{"formula": "ScGa3O6", "sg": "Cm, no. 8", "case": "under biaxial strain of +1.6% in the (001) plane", "xc": "DFT (PBEsol)", "average volume per atom [A^3/atom]": 10.7}
{"formula": "HfZr3O8", "sg": "Amm2, no. 38", "xc": "LAK", "remark": "doubtful: it includes the strain energy of another functional's geometry", "formation enthalpy [eV per atom]": -3.81}
{"formula": "LuB3O6", "sg": "C2, no. 5", "xc": "DFT (PBE)", "lowest Γ-point phonon frequency excluding acoustic modes (imaginary reported as negative) [1/cm]": 123.4}
{"formula": "Ti4VCN4", "sg": "Immm, no. 71", "case": "under biaxial strain of -1.6% in the (001) plane", "xc": "DFT (r2SCAN)", "longest N–X distance (X = first-shell neighbor) [angstrom]": 2.143, "strain along the (001) plane normal [%]": 1.002}